| Compound | System | Method | Interatomic distance r(Sb-O) for the bond to the departing group [Å] | Internuclear separation R(Sb–F) of the new bond [Å] | ∠(new ligand–central atom–leaving group) [°] |
|---|---|---|---|---|---|
| third intermediate in the aqueous cleavage of the Sb-O bond of Sb(OH)2-OSb(OH)2 (a cluster model of the native oxide of a III-V compound of Sb) by F⁻ | 3 further explicit waters, etchant at 1 mol/L, associative path; at this point: adduct | B3LYP-D4/C-PCM | 2.560 | 2.103 | 172 |